First-principles data

## Si₂Ge≡Si• centre near the interface of SiO₂ on Si₀.₅Ge₀.₅(001) pseudomorphically strained to Si, 0.8 Å into the Si0.5Ge0.5 from interface 2, total charge 0, reaction: Si• + HCl → Si-Cl + H
DFT-r2SCAN results
remark: one path at one site in one model; the released atom ends up bonded, not free; not checked against measurements
initial-state energy on the reaction path, measured from the bare neutral dangling bond and isolated HCl: 1.15 eV
energy of the final state with respect to the neutral dangling bond plus free HCl: 0.16 eV

## a Ge dangling bond (backed by three Si) near the interface of SiO2 on relaxed Si0.75Ge0.25(001), 0.5 Å into the Si0.75Ge0.25 from interface 2, total charge 0, reaction: Ge• + HCl → Ge-Cl + H
HISS results
remark: one path at one site in one model; the released atom ends up bonded, not free; not checked against measurements
initial-state energy on the reaction path, measured from the bare neutral dangling bond and isolated HCl: 0.15 eV
ETS relative to neutral DB + HCl(g): 1.18 eV
energy of the final state with respect to the neutral dangling bond plus free HCl: 0.27 eV